Ge3Pb3Se6Sn2Te2 [Cm] was studied in rVV10, where its mean distance from Ge to its 3 nearest neighbours equals 2.703 Å and its mean distance from Pb to its 3 nearest neighbours equals 3.032 Å.
Within rev-vdW-DF2, SnGe7SSe5Te2 [Pm] is found to have a mean distance from Ge to its 3 nearest neighbours of 2.650 Å and a mean distance from Sn to its 3 nearest neighbours of 2.800 Å.
Within rVV10, Ge2S3Sb6SnTe9 [Cm] is found to have a mean distance from Ge to its 3 nearest neighbours of 2.840 Å and a mean distance from Sn to its 3 nearest neighbours of 3.021 Å.
Ba2MgInSiGe [Cm] was studied in DFT (PBEsol), where its mean distance from Ge to its 3 nearest neighbours equals 2.661 Å and its mean distance from Si to its 3 nearest neighbours equals 2.628 Å.